DFT results

When C6H7AuN4 (P-1) is calculated with r2SCAN+rVV10 shifted to the HSE06 gap, the refractive index at long wavelengths is 1.77, the electronic permittivity is 3.12, the refractive index at 589 nm is 1.81, the birefringence at long wavelengths is 0.350, the birefringence at 589 nm is 0.374 and the Abbe number is 28.

We ran r2SCAN shifted to the HSE06 gap on K2CrTe3O12 (C2/m) and found that its refractive index at long wavelengths is 1.91, its electronic permittivity is 3.67, its refractive index at 589 nm is 2.00, its birefringence at long wavelengths is 0.158, its birefringence at 589 nm is 0.248 and its onset of direct absorption at 1 per μm is 2.53 eV.

We ran r2SCAN+rVV10 shifted to the HSE06 gap on NaSCN·2H2O (P-1) and found that its refractive index at long wavelengths is 1.65, its electronic permittivity is 2.72, its refractive index at 589 nm is 1.68, its birefringence at long wavelengths is 0.365, its birefringence at 589 nm is 0.405 and its Abbe number is 30.

We ran r2SCAN shifted to the HSE06 gap on BaMgTaN3 (Cmcm) and found that its refractive index at long wavelengths is 2.50, its electronic permittivity is 6.27, its refractive index at 589 nm is 2.66, its birefringence at long wavelengths is 0.109, its birefringence at 589 nm is 0.136 and its Abbe number is 11.

We ran r2SCAN+rVV10 shifted to the HSE06 gap on K2Ag2TiS4 (C222) and found that its refractive index at long wavelengths is 2.25, its electronic permittivity is 5.05, its refractive index at 589 nm is 2.40, its birefringence at long wavelengths is 0.042, its birefringence at 589 nm is 0.044 and its onset of direct absorption at 1 per μm is 2.90 eV.

When C18H9BO3 (C2/c) is calculated with r2SCAN+rVV10 shifted to the HSE06 gap, the refractive index at long wavelengths is 1.97, the electronic permittivity is 3.90, the refractive index at 589 nm is 2.07, the birefringence at long wavelengths is 0.624, the birefringence at 589 nm is 0.732 and the Abbe number is 12.

When Nd2NCl3 (Pbcn) is calculated with r2SCAN shifted to the HSE06 gap, the refractive index at long wavelengths is 2.02, the electronic permittivity is 4.09, the refractive index at 589 nm is 2.08, the birefringence at long wavelengths is 0.056, the birefringence at 589 nm is 0.067 and the Abbe number is 25.

When Sr(BF4)2 (C2/m) is calculated with r2SCAN shifted to the HSE06 gap, the refractive index at long wavelengths is 1.40, the electronic permittivity is 1.95, the refractive index at 589 nm is 1.40, the birefringence at long wavelengths is 0.008, the birefringence at 589 nm is 0.009 and the Abbe number is 150.

We ran r2SCAN+U shifted to the HSE06 gap on KCrMo2O8 (P-3m1) and found that its refractive index at long wavelengths is 1.92, its electronic permittivity is 3.71, its refractive index at 589 nm is 1.98, its birefringence at long wavelengths is 0.004, its birefringence at 589 nm is 0.005 and its Abbe number is 25.

We ran r2SCAN shifted to the HSE06 gap on LiSr2CuAs2 (P-6m2) and found that its refractive index at long wavelengths is 3.01, its electronic permittivity is 9.07, its refractive index at 589 nm is 3.46, its birefringence at long wavelengths is 0.189, its birefringence at 589 nm is 0.024 and its onset of direct absorption at 1 per μm is 1.28 eV.

We ran r2SCAN+rVV10 shifted to the HSE06 gap on ZrGeF6 (Cmme) and found that its refractive index at long wavelengths is 1.68, its electronic permittivity is 2.81, its refractive index at 589 nm is 1.70, its birefringence at long wavelengths is 0.048, its birefringence at 589 nm is 0.050 and its Abbe number is 45.

When C10H12O4N2 (P-1) is calculated with r2SCAN+rVV10 shifted to the HSE06 gap, the refractive index at long wavelengths is 1.71, the electronic permittivity is 2.94, the refractive index at 589 nm is 1.75, the birefringence at long wavelengths is 0.307, the birefringence at 589 nm is 0.336 and the Abbe number is 32.

We ran r2SCAN+rVV10 shifted to the HSE06 gap on BiCuPdTe3 (P212121) and found that its refractive index at long wavelengths is 5.15, its electronic permittivity is 26.5, its refractive index at 589 nm is 4.09, its birefringence at long wavelengths is 0.341, its birefringence at 589 nm is 0.274 and its onset of direct absorption at 1 per μm is 0.92 eV.

When C15H17AuBrN5 (P-1) is calculated with r2SCAN+rVV10 shifted to the HSE06 gap, the refractive index at long wavelengths is 1.77, the electronic permittivity is 3.14, the refractive index at 589 nm is 1.82, the birefringence at long wavelengths is 0.149, the birefringence at 589 nm is 0.163 and the Abbe number is 23.

We ran r2SCAN+rVV10 shifted to the HSE06 gap on Rb2(HTe)(SeH) (Pm) and found that its refractive index at long wavelengths is 1.81, its electronic permittivity is 3.28, its refractive index at 589 nm is 1.88, its birefringence at long wavelengths is 0.019, its birefringence at 589 nm is 0.007 and its Abbe number is 16.

When K2Hg2Te2S (C2/m) is calculated with r2SCAN+rVV10 shifted to the HSE06 gap, the refractive index at long wavelengths is 2.75, the electronic permittivity is 7.58, the refractive index at 589 nm is 3.09, the birefringence at long wavelengths is 0.422, the birefringence at 589 nm is 0.597 and the onset of direct absorption at 1 per μm is 1.53 eV.

We ran r2SCAN shifted to the HSE06 gap on K3NbO(PO4)2 (P2_1/c) and found that its refractive index at long wavelengths is 1.68, its electronic permittivity is 2.81, its refractive index at 589 nm is 1.70, its birefringence at long wavelengths is 0.024, its birefringence at 589 nm is 0.022 and its Abbe number is 40.

When FeVO4 (C2/m) is calculated with r2SCAN+U shifted to the HSE06 gap, the refractive index at long wavelengths is 2.38, the electronic permittivity is 5.65, the refractive index at 589 nm is 2.54, the birefringence at long wavelengths is 0.164, the birefringence at 589 nm is 0.209 and the Abbe number is 11.

We ran r2SCAN shifted to the HSE06 gap on Na2Y2B2TeO10 (P21/c) and found that its refractive index at long wavelengths is 1.75, its electronic permittivity is 3.06, its refractive index at 589 nm is 1.77, its birefringence at long wavelengths is 0.019, its birefringence at 589 nm is 0.020 and its Abbe number is 50.

When Sr2CaTeO6 (R-3) is calculated with r2SCAN shifted to the HSE06 gap, the refractive index at long wavelengths is 1.82, the electronic permittivity is 3.32, the refractive index at 589 nm is 1.85, the birefringence at long wavelengths is 0.016, the birefringence at 589 nm is 0.017 and the Abbe number is 51.

We ran r2SCAN+rVV10 shifted to the HSE06 gap on C7H6ClN5Zn (P21/c) and found that its refractive index at long wavelengths is 1.71, its electronic permittivity is 2.94, its refractive index at 589 nm is 1.75, its birefringence at long wavelengths is 0.157, its birefringence at 589 nm is 0.169 and its Abbe number is 32.

We ran r2SCAN+rVV10 shifted to the HSE06 gap on C9H10ClNO3S (P-1) and found that its refractive index at long wavelengths is 1.73, its electronic permittivity is 2.99, its refractive index at 589 nm is 1.76, its birefringence at long wavelengths is 0.262, its birefringence at 589 nm is 0.289 and its Abbe number is 30.

When Sc4Ti3O12 (P-1) is calculated with r2SCAN shifted to the HSE06 gap, the refractive index at long wavelengths is 2.19, the electronic permittivity is 4.80, the refractive index at 589 nm is 2.25, the birefringence at long wavelengths is 0.073, the birefringence at 589 nm is 0.081 and the Abbe number is 27.

When YPaN2Te (I4mm) is calculated with r2SCAN shifted to the HSE06 gap+SOC, the refractive index at long wavelengths is 3.04, the electronic permittivity is 9.21, the refractive index at 589 nm is 3.66, the birefringence at long wavelengths is 0.265, the birefringence at 589 nm is 0.479 and the onset of direct absorption at 1 per μm is 1.94 eV.

When Bi2NiZrO6 (P21/c) is calculated with r2SCAN+U shifted to the HSE06 gap, the refractive index at long wavelengths is 2.41, the electronic permittivity is 5.82, the refractive index at 589 nm is 2.51, the birefringence at long wavelengths is 0.043, the birefringence at 589 nm is 0.047 and the Abbe number is 20.

We ran r2SCAN shifted to the HSE06 gap on Zn3(PO4)2 (P2_1/c) and found that its refractive index at long wavelengths is 1.70, its electronic permittivity is 2.90, its refractive index at 589 nm is 1.72, its birefringence at long wavelengths is 0.030, its birefringence at 589 nm is 0.031 and its Abbe number is 68.

We ran r2SCAN shifted to the HSE06 gap on Cs2PmTbO4 (P2/m) and found that its refractive index at long wavelengths is 1.92, its electronic permittivity is 3.68, its refractive index at 589 nm is 1.95, its birefringence at long wavelengths is 0.061, its birefringence at 589 nm is 0.063 and its Abbe number is 35.

When BaMn(PO4)ClF (P21/c) is calculated with r2SCAN+U shifted to the HSE06 gap, the refractive index at long wavelengths is 1.79, the electronic permittivity is 3.22, the refractive index at 589 nm is 1.84, the birefringence at long wavelengths is 0.111, the birefringence at 589 nm is 0.155 and the onset of direct absorption at 1 per μm is 3.03 eV.

We ran r2SCAN shifted to the HSE06 gap on PdV3O9 (C2/c) and found that its refractive index at long wavelengths is 2.33, its electronic permittivity is 5.43, its refractive index at 589 nm is 2.86, its birefringence at long wavelengths is 0.191, its birefringence at 589 nm is 0.665 and its onset of direct absorption at 1 per μm is 1.72 eV.

When Ba2Cu2P2Te2O13 (C2/c) is calculated with r2SCAN shifted to the HSE06 gap, the refractive index at long wavelengths is 1.85, the electronic permittivity is 3.42, the refractive index at 589 nm is 1.88, the birefringence at long wavelengths is 0.159, the birefringence at 589 nm is 0.184 and the Abbe number is 35.

When Rb2CoH5 (P4/mmm) is calculated with r2SCAN shifted to the HSE06 gap, the refractive index at long wavelengths is 1.69, the electronic permittivity is 2.86, the refractive index at 589 nm is 1.73, the birefringence at long wavelengths is 0.051, the birefringence at 589 nm is 0.064 and the Abbe number is 25.

We ran r2SCAN+rVV10 shifted to the HSE06 gap on Rb2Pd3Se4 (Fmmm) and found that its refractive index at long wavelengths is 2.74, its electronic permittivity is 7.52, its refractive index at 589 nm is 3.44, its birefringence at long wavelengths is 0.172, its birefringence at 589 nm is 0.817 and its onset of direct absorption at 1 per μm is 1.82 eV.